Simulation summary

* amorphous 2:1:1 indium-gallium-zinc oxide, 12 O atoms (those within 4 Å of the defect) at an O vacancy (charge +2; the missing O was bonded to 2 In and 1 Ga; nearest metals In at 2.2 Å, Ga at 2.7 Å, Zn at 2.7 Å, In at 2.7 Å and Zn at 3.0 Å): DFT-r2SCAN (remark: not checked against measurements; a learned potential made the glass; without the cell's charged background, about 0.2 eV higher per unit of positive charge) average defect-induced change in the initial-state O 1s binding energy of the same atoms 0.26 eV
* amorphous In-Ga-O with In:Ga = 3:1, 14 O atoms (those within 4 Å of the defect) at an O vacancy (charge +2; the missing O was bonded to 3 In and 1 Ga; nearest metals In at 2.2 Å, Ga at 2.3 Å, In at 2.3 Å, In at 2.8 Å and Ga at 3.1 Å): DFT-r2SCAN (remark: not checked against measurements; a learned potential made the glass; without the cell's charged background, about 0.2 eV higher per unit of positive charge) average defect-induced change in the initial-state O 1s binding energy of the same atoms 0.27 eV
* amorphous Ga-Zn oxide (Ga:Zn = 1:2), 12 O atoms (those within 4 Å of the defect) at an O vacancy (charge 0; the missing O was bonded to 2 Ga and 1 Zn; nearest metals Ga at 1.6 Å, Ga at 1.6 Å, Zn at 2.9 Å, Zn at 3.4 Å and Zn at 3.4 Å): DFT-r2SCAN (remark: not checked against measurements; a learned potential made the glass; includes a lasting rearrangement of the glass) average defect-induced change in the initial-state O 1s binding energy of the same atoms -0.22 eV
* amorphous In-Zn-O with In:Zn = 1:1, 12 O atoms (those within 4 Å of the defect) at an O vacancy (charge 0; the missing O was bonded to 3 In and 1 Zn; nearest metals Zn at 1.9 Å, In at 2.1 Å, In at 2.2 Å, In at 2.7 Å and Zn at 3.3 Å): DFT-r2SCAN (remark: not checked against measurements; a learned potential made the glass; the structure isn't a minimum in HSE06; it may ionize in a larger cell) average defect-induced change in the initial-state O 1s binding energy of the same atoms 0.13 eV
* amorphous 1:1:2 indium-gallium-zinc oxide, 13 O atoms (those within 4 Å of the defect) at an O vacancy (charge 0; the missing O was bonded to 1 In and 2 Zn; nearest metals In at 1.8 Å, Zn at 1.8 Å, Zn at 2.2 Å, Zn at 2.8 Å and In at 3.4 Å): DFT-r2SCAN (remark: not checked against measurements; a learned potential made the glass) average defect-induced change in the initial-state O 1s binding energy of the same atoms -0.11 eV
* monoclinic HfO2(001) sandwiched between TiN(111) electrodes, model's 58 O atoms bonded to three Hf in the monoclinic HfO2(001) in a stack: PBEsol on r2SCAN geometries (remark: atoms' shifts narrowly missed their lab check; one small model of the interface; the shift's zero is unsure by a few tenths of an eV) mean ΔEB(O 1s) (initial state, relative to mean EB at 3–5.5 Å from the metal in monoclinic HfO2(001)) -0.28 eV, lowest initial-state O 1s XPS chemical shift, referenced to the average peak position in monoclinic HfO2(001) between 3 and 5.5 Å from the metal -0.60 eV, maximum initial-state O 1s core-level shift relative to the mean line in monoclinic HfO2(001) at 3 to 5.5 Å from the metal 0.01 eV
* amorphous 2:2:1 indium-gallium-zinc oxide, 98 O atoms, quenched, defect-free, sample ID 8: DFT-r2SCAN (remark: not checked against measurements; a learned potential made the glass) mean initial-state ΔEB(O 1s) for the 5 sites with 2 In + 2 Zn coordination (zero at the mean of all O sites) -0.06 eV, mean initial-state O 1s BE shift of the 5 atoms with 3 In nearest neighbors (vs. the overall O mean) -0.31 eV, mean initial-state ΔEB(O 1s) for the 8 sites with 3 In + 1 Ga coordination (zero at the mean of all O sites) 0.05 eV, mean initial-state ΔEB(O 1s) for the 5 sites with 3 In + 1 Zn coordination (zero at the mean of all O sites) -0.32 eV, mean initial-state ΔEB(O 1s) for the 20 sites with 1 In + 2 Ga coordination (zero at the mean of all O sites) 0.20 eV, initial-state ⟨ΔEB⟩ for O 1s (3 sites coordinated by 1 In, 2 Ga and 1 Zn, relative to ⟨EB⟩ of all O sites) 0.62 eV
* melt-quenched amorphous InGaZnO4 (quench rate 270 K/ps), 13 non-hydroxyl O atoms (those within 4 Å of the defect) at interstitial H (charge -1; as a hydroxyl; nearest metals Zn at 2.5 Å, Ga at 2.8 Å, In at 2.9 Å, Zn at 3.0 Å and Ga at 3.1 Å): DFT-r2SCAN (remark: not checked against measurements; a learned potential made the glass; metals trap two of the electrons, and in HSE06 such forms are almost never as stable as charge +1; includes a lasting rearrangement of the glass; without the cell's charged background, about 0.2 eV higher per unit of positive charge) average defect-induced change in the initial-state O 1s binding energy of the same atoms -0.10 eV
* amorphous In-Ga oxide (In:Ga = 2:1), 12 O atoms (those within 4 Å of the defect) at an O vacancy (charge 0; the missing O was bonded to 2 In and 1 Ga; nearest metals In at 1.7 Å, In at 1.7 Å, Ga at 2.6 Å, Ga at 3.1 Å and Ga at 3.3 Å): DFT-r2SCAN (remark: not checked against measurements; a learned potential made the glass; it may ionize in a larger cell) average defect-induced change in the initial-state O 1s binding energy of the same atoms -0.21 eV
* amorphous 10:1:1 indium-gallium-zinc oxide, 13 O atoms (those within 4 Å of the defect) at an O vacancy holding one H (charge +1; as H on metal; the missing O was bonded to 4 In; nearest metals In at 2.2 Å, In at 2.2 Å, In at 2.3 Å, In at 2.3 Å and In at 3.4 Å): DFT-r2SCAN (remark: not checked against measurements; a learned potential made the glass; without the cell's charged background, about 0.2 eV higher per unit of positive charge) average defect-induced change in the initial-state O 1s binding energy of the same atoms 0.14 eV
* amorphous In-Zn oxide (In:Zn = 1:2), 10 non-hydroxyl O atoms (those within 4 Å of the defect) at interstitial H (charge -1; as a hydroxyl; nearest metals Zn at 2.3 Å, Zn at 2.6 Å, Zn at 2.6 Å, Zn at 2.6 Å and Zn at 2.7 Å): DFT-r2SCAN (remark: not checked against measurements; a learned potential made the glass; it may ionize in a larger cell; metals trap two of the electrons, and in HSE06 such forms are almost never as stable as charge +1; without the cell's charged background, about 0.2 eV higher per unit of positive charge) average defect-induced change in the initial-state O 1s binding energy of the same atoms -0.03 eV
* amorphous 1:3:6 indium-gallium-zinc oxide, 13 O atoms (those within 4 Å of the defect) at an O vacancy holding one H (charge +1; as H on metal; the missing O was bonded to 2 In, 1 Ga and 1 Zn; nearest metals In at 1.8 Å, Zn at 2.2 Å, Ga at 2.2 Å, In at 2.5 Å and Zn at 3.4 Å): DFT-r2SCAN (remark: not checked against measurements; a learned potential made the glass; includes a lasting rearrangement of the glass; without the cell's charged background, about 0.2 eV higher per unit of positive charge) average defect-induced change in the initial-state O 1s binding energy of the same atoms 0.16 eV
* amorphous 2:1:2 indium-gallium-zinc oxide, 13 non-hydroxyl O atoms (those within 4 Å of the defect) at interstitial H (charge +1; as a hydroxyl; nearest metals Ga at 2.3 Å, Ga at 2.5 Å, Zn at 2.7 Å, Ga at 3.3 Å and In at 3.3 Å): DFT-r2SCAN (remark: not checked against measurements; a learned potential made the glass; includes a lasting rearrangement of the glass; without the cell's charged background, about 0.2 eV higher per unit of positive charge) average defect-induced change in the initial-state O 1s binding energy of the same atoms 0.17 eV
* amorphous 2:3:1 indium-gallium-zinc oxide, 13 non-hydroxyl O atoms (those within 4 Å of the defect) at interstitial H (charge +1; as a hydroxyl; nearest metals Ga at 2.6 Å, In at 2.6 Å, Ga at 2.7 Å, In at 2.8 Å and In at 3.0 Å): DFT-r2SCAN (remark: not checked against measurements; a learned potential made the glass; without the cell's charged background, about 0.2 eV higher per unit of positive charge) average defect-induced change in the initial-state O 1s binding energy of the same atoms 0.12 eV
* bixbyite In2O3(001) capped with amorphous Al2O3, model's 5 O atoms bonded to four Al in the amorphous Al2O3 in a stack: PBEsol on HSE06 geometries (remark: atoms' shifts narrowly missed their lab check; one small model of the interface; includes this model's interface dipole) mean initial-state O 1s binding-energy shift (relative to the mean line inside the bixbyite In2O3) -0.12 eV, lowest initial-state O 1s binding-energy shift (relative to the mean line inside the bixbyite In2O3) -0.53 eV, highest initial-state O 1s binding-energy shift (relative to the mean line inside the bixbyite In2O3) 0.76 eV
* amorphous Al2O3/amorphous InGa3Zn2O8 heterostructure, model's 2 O atoms bonded to two Al in the amorphous Al2O3 in a stack: PBEsol on HSE06 geometries (remark: atoms' shifts narrowly missed their lab check; one small model of the interface; includes this model's interface dipole) average O 1s binding-energy shift in the initial-state approximation, referenced to the mean of the oxygen atoms inside the amorphous InGa3Zn2O8 -1.96 eV, lower end of the range of initial-state O 1s binding energy shifts from the average line inside the amorphous InGa3Zn2O8 -2.00 eV, max. initial-state O 1s BE shift (vs. mean BE inside the a-InGa3Zn2O8) -1.92 eV
* amorphous Ga-Zn oxide (Ga:Zn = 1:5), 13 non-hydroxyl O atoms (those within 4 Å of the defect) at interstitial H (charge -1; as a hydroxyl; nearest metals Zn at 2.4 Å, Zn at 2.4 Å, Zn at 2.4 Å, Ga at 2.9 Å and Zn at 2.9 Å): DFT-r2SCAN (remark: not checked against measurements; a learned potential made the glass; metals trap two of the electrons, and in HSE06 such forms are almost never as stable as charge +1; without the cell's charged background, about 0.2 eV higher per unit of positive charge) average defect-induced change in the initial-state O 1s binding energy of the same atoms 0.08 eV
* amorphous 5:1:6 indium-gallium-zinc oxide, 10 O atoms (those within 4 Å of the defect) at interstitial H (charge -1; as H on metal; nearest metals Zn at 1.7 Å, In at 2.0 Å, In at 2.8 Å, In at 3.0 Å and Zn at 3.1 Å): DFT-r2SCAN (remark: not checked against measurements; a learned potential made the glass; usually not the lowest form at this charge; without the cell's charged background, about 0.2 eV higher per unit of positive charge) average defect-induced change in the initial-state O 1s binding energy of the same atoms -0.07 eV
* non-crystalline In2O3, 9 non-hydroxyl O atoms (those within 4 Å of the defect) at interstitial H (charge -1; as a hydroxyl; nearest metals In at 2.5 Å, In at 2.5 Å, In at 2.6 Å, In at 2.8 Å and In at 2.8 Å): DFT-r2SCAN (remark: not checked against measurements; a learned potential made the glass; it may ionize in a larger cell; metals trap two of the electrons, and in HSE06 such forms are almost never as stable as charge +1; includes a lasting rearrangement of the glass; without the cell's charged background, about 0.2 eV higher per unit of positive charge) average defect-induced change in the initial-state O 1s binding energy of the same atoms -0.06 eV
* amorphous 4:2:3 indium-gallium-zinc oxide, 12 O atoms (those within 4 Å of the defect) at an O vacancy (charge 0; the missing O was bonded to 3 In and 1 Zn; nearest metals Zn at 1.8 Å, In at 2.1 Å, In at 2.6 Å, In at 2.7 Å and Ga at 3.1 Å): DFT-r2SCAN (remark: not checked against measurements; a learned potential made the glass) average defect-induced change in the initial-state O 1s binding energy of the same atoms 0.09 eV
* amorphous In-Ga-O with In:Ga = 1:5, 13 O atoms (those within 4 Å of the defect) at an O vacancy holding one H (charge +1; as H on metal; the missing O was bonded to 3 Ga; nearest metals Ga at 1.8 Å, Ga at 2.2 Å, Ga at 2.3 Å, Ga at 2.8 Å and Ga at 3.4 Å): DFT-r2SCAN (remark: not checked against measurements; a learned potential made the glass; without the cell's charged background, about 0.2 eV higher per unit of positive charge) average defect-induced change in the initial-state O 1s binding energy of the same atoms 0.21 eV
* amorphous In-Zn oxide (In:Zn = 1:3), 81 O atoms, defect-free, quenched sample 4: DFT-r2SCAN (remark: not checked against measurements; a learned potential made the glass) mean initial-state ΔEB(O 1s) for the 16 sites with 2 In + 2 Zn coordination (zero at the mean of all O sites) 0.04 eV, mean initial-state ΔEB(O 1s) for the 7 sites with 3 In + 1 Zn coordination (zero at the mean of all O sites) 0.10 eV, mean initial-state ΔEB(O 1s) for the 34 sites with 1 In + 3 Zn coordination (zero at the mean of all O sites) 0.01 eV, mean initial-state ΔEB(O 1s) for the 3 sites with 1 In + 4 Zn coordination (zero at the mean of all O sites) 0.26 eV, mean initial-state O 1s BE shift of the 14 atoms with 4 Zn nearest neighbors (vs. the overall O mean) -0.02 eV
* (010)-oriented monoclinic HfO2 between (110)-oriented molybdenum electrodes with an additional 5.6 oxygen atoms per square nanometre, model's 14 O atoms bonded to two Hf and two Mo in the monoclinic HfO2(010) in a stack: PBEsol on r2SCAN geometries (remark: atoms' shifts narrowly missed their lab check; one small model of the interface; the shift's zero is unsure by a few tenths of an eV) mean ΔEB(O 1s) (initial state, relative to mean EB at 3–5.5 Å from the metal in monoclinic HfO2(010)) 0.30 eV, lowest initial-state O 1s XPS chemical shift, referenced to the average peak position in monoclinic HfO2(010) between 3 and 5.5 Å from the metal 0.10 eV, maximum initial-state O 1s core-level shift relative to the mean line in monoclinic HfO2(010) at 3 to 5.5 Å from the metal 0.51 eV
* amorphous 3:1:2 indium-gallium-zinc oxide, 12 O atoms (those within 4 Å of the defect) at an O vacancy holding one H (charge +1; as H on metal; the missing O was bonded to 3 In and 1 Zn; nearest metals Zn at 2.0 Å, In at 2.2 Å, In at 2.5 Å, In at 2.5 Å and In at 3.6 Å): DFT-r2SCAN (remark: not checked against measurements; a learned potential made the glass; without the cell's charged background, about 0.2 eV higher per unit of positive charge) average defect-induced change in the initial-state O 1s binding energy of the same atoms 0.18 eV
* amorphous 1:1:4 indium-gallium-zinc oxide, 11 O atoms (those within 4 Å of the defect) at interstitial H (charge -1; as H on metal; nearest metals Zn at 1.7 Å, Zn at 1.8 Å, Zn at 2.2 Å, Zn at 2.7 Å and Zn at 2.9 Å): DFT-r2SCAN (remark: not checked against measurements; a learned potential made the glass; usually not the lowest form at this charge; without the cell's charged background, about 0.2 eV higher per unit of positive charge) average defect-induced change in the initial-state O 1s binding energy of the same atoms -0.11 eV
* Si(001) with an overlayer of HfSiO4, model's 29 O atoms bonded to one Hf and one Si in the amorphous HfSiO4 in a stack: PBEsol on HSE06 geometries (remark: atoms' shifts narrowly missed their lab check; one small model of the interface) average O 1s binding-energy shift in the initial-state approximation, referenced to the mean of the oxygen atoms inside the amorphous HfSiO4 -0.26 eV, lower end of the range of initial-state O 1s binding energy shifts from the average line inside the amorphous HfSiO4 -0.83 eV, max. initial-state O 1s BE shift (vs. mean BE inside the a-HfSiO4) 0.35 eV
* amorphous Ga-Zn-O with Ga:Zn = 5:1, 14 non-hydroxyl O atoms (those within 4 Å of the defect) at interstitial H (charge -1; as a hydroxyl; nearest metals Ga at 2.3 Å, Zn at 2.8 Å, Ga at 3.0 Å, Ga at 3.1 Å and Ga at 3.1 Å): DFT-r2SCAN (remark: not checked against measurements; a learned potential made the glass; metals trap two of the electrons, and in HSE06 such forms are almost never as stable as charge +1; without the cell's charged background, about 0.2 eV higher per unit of positive charge) average defect-induced change in the initial-state O 1s binding energy of the same atoms -0.13 eV
* amorphous 4:1:1 indium-gallium-zinc oxide, 13 O atoms (those within 4 Å of the defect) at an O vacancy holding one H (charge +1; as H on metal; the missing O was bonded to 2 In and 1 Ga; nearest metals In at 2.0 Å, In at 2.2 Å, Ga at 2.9 Å, In at 3.3 Å and In at 3.9 Å): DFT-r2SCAN (remark: not checked against measurements; a learned potential made the glass; includes a lasting rearrangement of the glass; without the cell's charged background, about 0.2 eV higher per unit of positive charge) average defect-induced change in the initial-state O 1s binding energy of the same atoms 0.06 eV
* non-crystalline Ga2O3, 15 O atoms (those within 4 Å of the defect) at an O vacancy holding one H (charge +1; as H on metal; the missing O was bonded to 3 Ga; nearest metals Ga at 1.9 Å, Ga at 2.2 Å, Ga at 2.3 Å, Ga at 3.3 Å and Ga at 3.7 Å): DFT-r2SCAN (remark: not checked against measurements; a learned potential made the glass; without the cell's charged background, about 0.2 eV higher per unit of positive charge) average defect-induced change in the initial-state O 1s binding energy of the same atoms 0.06 eV
* orthorhombic Hf0.5Zr0.5O2 sandwiched between W(001) electrodes with 6.0 additional O atoms/nm², model's 7 O atoms bonded to two W and one Hf in the orthorhombic Hf0.5Zr0.5O2 in a stack: PBEsol on r2SCAN geometries (remark: atoms' shifts narrowly missed their lab check; one small model of the interface; the stack has a lower, rebuilt form; the shift's zero is unsure by a few tenths of an eV) mean initial-state O 1s binding-energy shift (relative to the mean line 3 to 5.5 Å from the metal in the orthorhombic Hf0.5Zr0.5O2) 0.25 eV, lowest initial-state O 1s binding-energy shift (relative to the mean line 3 to 5.5 Å from the metal in the orthorhombic Hf0.5Zr0.5O2) 0.12 eV, highest initial-state O 1s binding-energy shift (relative to the mean line 3 to 5.5 Å from the metal in the orthorhombic Hf0.5Zr0.5O2) 0.37 eV
* layer of (100)-oriented o-Hf0.5Zr0.5O2 with an amorphous Al2O3 underlayer, model's 19 O atoms bonded to two Hf and one Zr in the orthorhombic Hf0.5Zr0.5O2 in a stack: PBEsol on HSE06 geometries (remark: atoms' shifts narrowly missed their lab check; one small model of the interface; the alloy is an ordered stand-in) mean initial-state O 1s binding-energy shift (relative to the mean line inside the orthorhombic Hf0.5Zr0.5O2) -0.13 eV, lowest initial-state O 1s binding-energy shift (relative to the mean line inside the orthorhombic Hf0.5Zr0.5O2) -0.31 eV, highest initial-state O 1s binding-energy shift (relative to the mean line inside the orthorhombic Hf0.5Zr0.5O2) 0.15 eV
* amorphous ZrO2/amorphous Al2O3 heterostructure, model's 2 O atoms bonded to two Zr in the amorphous ZrO2 in a stack: PBEsol on HSE06 geometries (remark: atoms' shifts narrowly missed their lab check; one small model of the interface) average O 1s binding-energy shift in the initial-state approximation, referenced to the mean of the oxygen atoms inside the amorphous ZrO2 -0.27 eV, lower end of the range of initial-state O 1s binding energy shifts from the average line inside the amorphous ZrO2 -0.28 eV, max. initial-state O 1s BE shift (vs. mean BE inside the a-ZrO2) -0.26 eV